First-principles data

| Compound | System | Theory | Remark | Clamped-ion out-of-plane polarizability per unit area over ε_0 (derivative of the potential step with respect to the field) [Å] |
|---|---|---|---|---|
| CuInP2S6-type monolayer of AgBiP2Se6 in its polar form | dipole-up polar phase, field D/ε0 applied out of plane, upward positive, no ionic relaxation | r²SCAN+rVV10 | not checked against measurements | 5.57 |